Computed values

the transition state for diffusion of N into the Al-terminated θ-CuAl2(001) surface, the most weakly bound atom of an adsorbed layer of 5.5 N atoms/nm² (4 per cell), with the others left on the surface, between its most stable site up to 2.15 Å deep and that 2.15 to 5 Å deep by rev-vdW-DF2 -> height of N above the clean surface's top atoms -1.71 Å, distance from N to the nearest Al 1.84 Å, distance from N to the nearest other N of the layer 3.00 Å, Bader charge of N -2.41 e